DFT results

[harmonic transition-state theory on RPBE//rev-vdW-DF2] surface reaction CH2NCH2* → CH2NCH* + H* over η2-CuAl(001) (Al/Cu termination, b < c < a setting) (remark: only an estimate, as no saddle converged): log10 of the forward rate coefficient in s⁻¹ at 200 °C = 3.2, log10 of the forward rate coefficient in s⁻¹ at 300 °C = 5.0, log10 of the forward rate coefficient in s⁻¹ at 400 °C = 6.2, 300 °C reverse rate constant per site at unit coverages, log10(k/s⁻¹) = 8.7